DFT results

Q: What does r²SCAN give for a neutral antimony-on-platinum antisite (site 1 of 3) in Ba2Pt4Ga3Sb (No. 21) (30-atom cell)?
A: The mean density of states in a window of roughly ±0.4 eV centred on E_F is 0.385 states/eV per atom.

Task: estimate the r²SCAN result for a neutral scandium vacancy (site 1 of 2) in Sc4TiN5 (No. 139) (50-atom cell).
Answer: mean density of states in a window of roughly ±0.4 eV centred on E_F 0.090 states/eV per atom

Task: estimate the mBEEF result for Sn2TiSe6 (No. 162).
Answer: mean density of states in a window of roughly ±0.4 eV centred on E_F 0.349 states/eV per atom

Task: estimate the HSE12s result for Pb substituting for Ag in YbAg2Si2 (I4/mmm) (1 in 10) (remark: doubtful).
Answer: mean density of states in a window of roughly ±0.4 eV centred on E_F 0.221 states/eV per atom

Q: What does v2-sregTM give for gallium replacing boron in MoB3 (No. 166) (1 in 24)?
A: The mean density of states in a window of roughly ±0.4 eV centred on E_F is 0.139 states/eV per atom.

Task: estimate the r²SCAN result for CoNi7Ge4 (No. 6).
Answer: mean density of states in a window of roughly ±0.4 eV centred on E_F 0.471 states/eV per atom

Q: What does PBEsol give for Ti3TaAl4 (No. 123)?
A: The mean density of states in a window of roughly ±0.4 eV centred on E_F is 0.784 states/eV per atom.

Q: What does PBEsol give for a neutral indium-on-erbium antisite in Heusler ErPd2In (32-atom cell) (remark: doubtful)?
A: The mean density of states in a window of roughly ±0.4 eV centred on E_F is 1.479 states/eV per atom.